Task: estimate the GGA-PBEsol result for a single Ru adatom on two layers of pseudomorphic Co on Cu(100) (remark: the same calculation in r2SCAN+rVV10 missed its lab check on metal adatoms; the added element's arrangement is assumed).
Answer: Ead, free-atom reference (negative for exothermic adsorption) -6.064 eV

Task: estimate the RPBE result for a single Cu adatom on Ru(0001) with 0.25 ML Mn substituted into the top layer (remark: the same calculation in r2SCAN+rVV10 missed its lab check on metal adatoms; the added element's arrangement is assumed).
Answer: Ead, free-atom reference (negative for exothermic adsorption) -2.825 eV

Q: What does GGA-PBEsol give for a Rh monomer on Ir(100) (remark: the same calculation in r2SCAN+rVV10 missed its lab check on metal adatoms)?
A: The Ead, free-atom reference (negative for exothermic adsorption) is -6.345 eV.

Task: estimate the RPBE result for a single W atom adsorbed on W(211) (remark: the same calculation in r2SCAN+rVV10 missed its lab check on metal adatoms).
Answer: Ead, free-atom reference (negative for exothermic adsorption) -6.770 eV